{"formula": "chalcopyrite MgGeP2(110)/cubic SnTe(110) interface", "xc": "r2SCAN+rVV10 with HSE06 band edges", "valence band lineup (MgGeP2 measured from SnTe) [eV]": -1.02, "conduction band lineup (MgGeP2 measured from SnTe) [eV]": 0.811}